First-principles data

ZnInGaTe₂S₂ (space group P1, triclinic) by hybrid DFT (HSE06) -> calculated band gap 2.11 eV
Mg₃Au₄In₄ (space group Immm, orthorhombic) by DFT (r2SCAN) -> calculated band gap 0.00 eV
CaCrAs₂ (space group R3̄m, rhombohedral) by DFT (r2SCAN) -> calculated band gap 0.00 eV
LiVCl₄ (space group P1̄, triclinic) by hybrid DFT (HSE06) -> calculated band gap 2.72 eV
La3Mg3Au2In (space group P-62m) by DFT (r2SCAN) -> calculated band gap 0.00 eV
Cs2Cu2Si8O19 (space group P21/m) by r2SCAN+U -> calculated band gap 2.99 eV
Ca₂ZrIr₄Ge₃ (space group P4̄m2, tetragonal) by DFT (r2SCAN) -> calculated band gap 0.00 eV
C₄H₇N₈NaO₃ (space group P1̄, triclinic) by hybrid DFT (HSE06) -> calculated band gap 4.62 eV
MgSbH (space group P2/m, monoclinic) by hybrid DFT (HSE06) -> calculated band gap 0.00 eV
Ca₂Mn₂Si₃O₁₂ (space group I4₁/acd, tetragonal) by r2SCAN+U -> calculated band gap 1.90 eV
EuNi₂Sb₂ (space group I4/mmm, tetragonal) by hybrid DFT (HSE06) -> calculated band gap 0.00 eV
Pd₆Cu₅Te (space group Immm, orthorhombic) by DFT (r2SCAN) -> calculated band gap 0.00 eV